Simulation summary

Q: What does r2SCAN+rVV10 give for single-layer MoTe2/Sn (100)?
A: The change of vacuum level on adding the sheet is 0.006 eV.

Q: What does r2SCAN+rVV10 give for single-layer antimonene/Al (100)?
A: The change of vacuum level on adding the sheet is -0.064 eV.

Task: estimate the r2SCAN+rVV10 result for monolayer BiOI on Cu(110).
Answer: change of vacuum level on adding the sheet -0.338 eV

Q: What does r2SCAN+rVV10 give for monolayer ZrS2 on As(01-12)?
A: The change of vacuum level on adding the sheet is 0.740 eV.

Task: estimate the r2SCAN+rVV10 result for single-layer PdSe2/RhTe2.
Answer: change of vacuum level on adding the sheet -0.074 eV

Task: estimate the r2SCAN+rVV10 result for single-layer HfSe2/Ag (100).
Answer: change of vacuum level on adding the sheet 0.590 eV

Task: estimate the r2SCAN+rVV10 result for monolayer MoSe2 on Rh(110).
Answer: change of vacuum level on adding the sheet -0.009 eV

Q: What does r2SCAN+rVV10 give for monolayer SnSe2 on 1T-TaSe2?
A: The change of vacuum level on adding the sheet is 0.293 eV.